Computed values

MnP-type PdSi (Pnma, #62), neutral Si vacancy, in the silicon-rich limit, using a cell of 32 atoms
functional: PBE
remark: doubtful: it includes the strain energy of another functional's geometry
formation energy: 0.73 eV

6R-TaS2, neutral interstitial H atom, in the tantalum-rich limit, using a cell of 24 atoms
functional: rVV10
formation energy: -0.44 eV

Al2 P1 Sb1 (R3m, #160), neutral P on the Al site (next to 3 P and 1 Sb), 28-atom host supercell, chemical potentials taken from the elemental phases
functional: r2SCAN+D4
formation energy: 2.80 eV

In2Ga2SSe3 (P3m1), neutral Li interstitial, 32-atom cell, from the pure elements
functional: LDA
remark: doubtful: it includes the strain energy of another functional's geometry
formation energy: -0.92 eV

Mg3 S4 Se4 Zn5 (Pm, #6), neutral interstitial O atom, 32-atom host supercell, chemical potentials taken from the elemental phases
functional: revTPSS
remark: doubtful: it includes the strain energy of another functional's geometry
formation energy: -0.64 eV

O4 Sc1 Ta1 (Cmmm, #65), neutral Sc on the Ta site, biaxial ε∥ = -1.6% on (001) ≡ {001}_tet, 24 atoms/cell, μi from the pure elements
functional: SevenNet-0 (machine-learned potential)
formation energy: 3.37 eV

Zr2TiN3 (P-3m1), neutral Zr vacancy, 24-atom cell, from the pure elements
functional: MACE-MPA-0 (machine-learned potential)
formation energy: 3.07 eV

Nb1 O5 P1 (P4/nmm, #129), neutral Nb vacancy, 28-atom host supercell, chemical potentials taken from the elemental phases
functional: PBE
formation energy: 18.01 eV